Computed values

Calculations on CH2C(O)CHCC(C)CC* dissociation to CHC(O)CHCC(C)CC* + H* at the (10-11) surface of ruthenium with rev-vdW-DF2 (remark: not checked against measurements) yield a reaction energy for separately adsorbed reactants and products of -0.10 eV.
With r²SCAN+rVV10//rev-vdW-DF2, we obtain for the reaction MoBr* + H* → Mo* + HBr* on Mo(321) (remark: this method puts whole depositions too far uphill) a reaction energy for separately adsorbed reactants and products of 3.01 eV.